DFT results

[r²SCAN+rVV10] V3Se5 in P-1: maximum atomic magnetic moment μ_max = 1.87 μ_B, saturation magnetization = 0.37 T, magnitude of the spin polarisation of the Fermi-level density of states = 97 %, energy of the lowest non-ferromagnetic order relative to the ferromagnetic state = 13 meV per magnetic atom
[r²SCAN+U] GdNi₃O₆ in P2₁/c: maximum atomic magnetic moment μ_max = 6.86 μ_B, saturation magnetization = 1.00 T, energy of the lowest non-ferromagnetic order relative to the ferromagnetic state = 2.2 meV per magnetic atom